clean Cu(111), Cl atom (bonded to 3 Cu of the surface) of reacted POCl3 (split into Cl2OP (on Cu) and Cl (on Cu)), surface coverage 1.14 nm⁻² by RPBE ΔSCF on r2SCAN+rVV10 geometries (remark: not checked against measurements; other products may be lower) → Cl 2p3/2 XPS chemical shift referenced to Cl bonded to P in the free POCl3 molecule after addition of the adsorbate-free surface's work function -4.10 eV
non-crystalline Si3N4 functionalized with NH2 at 4.3 groups/nm² and NH at 4.3 groups/nm², Cl atom (bonded to Zr; one of 4 alike) of intact adsorbed ZrCl4, surface coverage 0.86 nm⁻² by PBEsol ΔSCF on r2SCAN+rVV10 geometries (remark: not checked against measurements; one small patch, and a learned potential made the glass; the surface is metastable, as it has a lower form) → Cl 2p3/2 XPS chemical shift referenced to the Cl atom bonded to Zr in the free ZrCl4 molecule -3.66 eV
α-cristobalite SiO2(101) with 4.9 single silanols per nm², Cl atom (in Cl2MoO; bonded to Mo; accepting an H bond from O) of the adsorbed product of the step O-MoOCl3* + H → O-MoOCl2* + HCl (earlier: MoOCl4 binds at O-H and loses Cl as HCl), coverage 0.61 per nm² by PBEsol ΔSCF on r2SCAN+rVV10 geometries (remark: not checked against measurements; the product may have lower forms) → Cl 2p3/2 XPS chemical shift referenced to the Cl atom bonded to Mo in the free MoOCl4 molecule -1.13 eV
a-HfO2 functionalized with OH at 6.7 groups/nm², Cl atom (bonded to Si, and to Hf of the surface) of intact adsorbed SiCl4, surface coverage 0.84 nm⁻² by r2SCAN ΔSCF on r2SCAN+rVV10 geometries (remark: not checked against measurements; one small patch, and a learned potential made the glass; at best metastable, as a reacted form is lower) → Cl 2p3/2 XPS chemical shift referenced to the Cl atom bonded to Si in the free SiCl4 molecule -3.61 eV, Cl 2p3/2 binding-energy shift excluding final-state relaxation, relative to Cl bound to Si in gaseous SiCl4 -2.10 eV, screening contribution to the Cl 2p3/2 binding energy shift with respect to Cl bound to Si in gaseous SiCl4 -1.51 eV
clean Mo(110), Cl atom (bonded to 3 Mo of the surface; one of 3 alike) of reacted InCl3 (split into In (on Mo) and 3 × Cl (on Mo)), surface coverage 0.89 nm⁻² by r2SCAN ΔSCF on r2SCAN+rVV10 geometries (remark: not checked against measurements; other products may be lower) → Cl 2p3/2 XPS chemical shift referenced to Cl bonded to In in the free InCl3 molecule after addition of the adsorbate-free surface's work function -1.94 eV, Cl 2p3/2 initial-state shift vs. In-bound Cl in InCl3(g), adsorbate-free surface work function added 0.95 eV, final-state contribution to the Cl 2p3/2 core-level shift relative to Cl bonded to In in gas-phase InCl3, with the work function of the adsorbate-free surface added -2.89 eV
clean Ir(111), Cl atom (in Cl2Si; bonded to Si) of reacted Si2Cl6 (split into Cl2Si (on Ir), Cl3Si (on Ir) and Cl (on Ir)), surface coverage 0.98 nm⁻² by r2SCAN ΔSCF on r2SCAN+rVV10 geometries (remark: not checked against measurements; other products may be lower) → Cl 2p3/2 XPS chemical shift referenced to Cl bonded to Si in the free Si2Cl6 molecule after addition of the adsorbate-free surface's work function -2.07 eV, Cl 2p3/2 initial-state shift vs. Si-bound Cl in Si2Cl6(g), adsorbate-free surface work function added 0.08 eV, final-state contribution to the Cl 2p3/2 core-level shift relative to Cl bonded to Si in gas-phase Si2Cl6, with the work function of the adsorbate-free surface added -2.15 eV
clean W(110), Cl atom (in Cl2MoO; bonded to Mo, and to 2 W of the surface) of the adsorbed product of the step MoO2Cl2 → MoOCl2* + O*, surface coverage 0.88 nm⁻² by PBEsol ΔSCF on r2SCAN+rVV10 geometries (remark: not checked against measurements; the product may have lower forms) → Cl 2p3/2 XPS chemical shift referenced to Cl bonded to Mo in the free MoO2Cl2 molecule after addition of the adsorbate-free surface's work function -2.62 eV
bare Al(111), Cl atom (in Cl3MoO; bonded to Mo, and to Al of the surface; one of 3 alike) of the adsorbed product of the step MoOCl4 → MoOCl3* + Cl*, coverage 0.91 per nm² by r2SCAN ΔSCF on r2SCAN+rVV10 geometries (remark: not checked against measurements; the product may have lower forms) → Cl 2p3/2 XPS chemical shift referenced to Cl bonded to Mo in the free MoOCl4 molecule after addition of the adsorbate-free surface's work function -2.83 eV, Cl 2p3/2 initial-state shift vs. Mo-bound Cl in MoOCl4(g), adsorbate-free surface work function added -0.83 eV, final-state contribution to the Cl 2p3/2 core-level shift relative to Cl bonded to Mo in gas-phase MoOCl4, with the work function of the adsorbate-free surface added -2.00 eV
a-InGaZnO4 functionalized with OH at 6.9 groups/nm², Cl atom (bonded to Ta, and to Zn of the surface) of intact adsorbed TaCl5, surface coverage 0.86 nm⁻² by HSE06 ΔSCF on r2SCAN+rVV10 geometries (remark: not checked against measurements; one small patch, and a learned potential made the glass; the surface is metastable, as it has a lower form; at best metastable, as a reacted form is lower; a bond of the surface opens) → Cl 2p3/2 binding energy shift vs. Ta-bonded Cl in gaseous TaCl5 (Cl–Ta bond length 2.32 Å) -1.83 eV
bare CoSi2(111), ending in a Si-Co-Si trilayer, Cl atom (in Cl3Ti; bonded to Ti, and to Si of the surface; one of 2 alike) of reacted TiCl4 (split into Cl3Ti (on Co and Si) and Cl (on Co and Si)), coverage 0.91 per nm² by r2SCAN ΔSCF on r2SCAN+rVV10 geometries (remark: not checked against measurements; other products may be lower) → Cl 2p3/2 XPS chemical shift referenced to Cl bonded to Ti in the free TiCl4 molecule after addition of the adsorbate-free surface's work function -2.03 eV, Cl 2p3/2 initial-state shift vs. Ti-bound Cl in TiCl4(g), adsorbate-free surface work function added 0.48 eV, final-state contribution to the Cl 2p3/2 core-level shift relative to Cl bonded to Ti in gas-phase TiCl4, with the work function of the adsorbate-free surface added -2.51 eV
Ru(0001) surface with a 1/4 ML p(2×2) oxygen adlayer in hcp hollow sites, Cl atom (bonded to Si, and to Ru of the surface) of intact adsorbed SiH2Cl2, surface coverage 0.99 nm⁻² by PBEsol ΔSCF on r2SCAN+rVV10 geometries (remark: not checked against measurements; at best metastable, as a reacted form is lower) → Cl 2p3/2 XPS chemical shift referenced to Cl bonded to Si in the free SiH2Cl2 molecule after addition of the adsorbate-free surface's work function -1.26 eV
clean NiSi(010) surface (indexed in Pnma with b as the shortest axis), Cl atom (in Cl3Ta; bonded to Ta, and to Ni of the surface; one of 2 alike) of reacted TaCl5 (split into Cl3Ta (on Ni and Si) and 2 × Cl (on Si)), surface coverage 0.89 nm⁻² by PBEsol ΔSCF on r2SCAN+rVV10 geometries (remark: not checked against measurements; the thin slab distorts; the surface is metastable, as it has a lower form; other products may be lower) → shift in chlorine 2p3/2 binding energy, referred to the vacuum level by adding the adsorbate-free surface's work function, from the average for nonequivalent Ta-bonded Cl atoms in TaCl5 vapor -1.96 eV